{"formula": "orthorhombic Mg6YLa5", "sg": "Cmmm, #65", "xc": "r2SCAN", "net magnetization [Bohr magnetons per atom]": 0.01}
{"formula": "La2Pd6B", "sg": "R-3m", "xc": "r2SCAN", "imaginary part of the dielectric constant due to interband transitions at 3 eV": 14, "imaginary part of the dielectric constant due to interband transitions at 5 eV": 10}